DFT results

* Al6As5N (P31m, No. 157): optB86b-vdW (remark: doubtful: it includes the strain energy of another functional's geometry) alloy formation enthalpy from the P63mc parent compounds AlN and AlAs 96.77 meV per atom
* Al3As2N (Cmc21, No. 36): LAK (remark: doubtful: it includes the strain energy of another functional's geometry) alloy formation enthalpy from the P63mc parent compounds AlN and AlAs 182.6 meV per atom